| Crystal | Symmetry | System | Functional | Remark | Result |
|---|---|---|---|---|---|
| Aurivillius-phase SrBi₂Ta₂O₉ | Cmc2₁ | P atom occupying an O lattice site, 8b site, 1 Ta neighbours, mean distance 1.89 Å, μi = μi(elemental phase) | HSE06 hybrid DFT | an unsure finite-size correction; not checked against measurements | midgap formation energy -4.75 eV; lowest-formation-energy charge state at midgap 7 e; formation energy E_f of the defect with charge +7 for a Fermi level at the top of the valence band -17.90 eV |
| ordered In₀.₅Al₀.₅P | P-4m2 | Nb atom occupying an Al lattice site, chemical potentials referenced to the elemental phases | rev-vdW-DF2 with HSE06 band edges | not checked against measurements | midgap formation energy 2.21 eV; lowest-formation-energy charge state at midgap 0.00 e |